First-principles data

spinel Ge$_3$N$_4$ was studied in r²SCAN, where its ε(0) equals 15. In experiments on Ge3N4 (phase not stated), the static permittivity is 6.5 (film).
Al$_6$CoGe$_2$ (P$\bar{6}$2m, no. 189) was studied in LDA, where its formation enthalpy equals -0.2 eV per atom.
Within TASK, AlBaMgSn$_2$ (I$\bar{4}$m2, no. 119) is found to have a near-Fermi-level density of states (DOS, window half-width ≈ 0.2 eV) of 0.349 states/eV per atom.
Within PET-OMat-S (machine-learned potential), Ni3In (P63/mmc) (-0.8% uniaxial strain along [1-100]) is found to have a volume per atom of 13 Å³/atom.